Simulation summary

| crystal | space group | theory | mixing energy relative to AuAlS2 and AuAlSe2 in the R-3m structure [meV/atom] |
|---|---|---|---|
| AuAlSeS | Cm | PBEsol+D3(BJ) | 0.666 |